First-principles data

formula  symmetry  functional  harmonic average of the effective mass of holes over crystal directions [m_e]
YMoN3  Pmc21  r²SCAN-L  1.159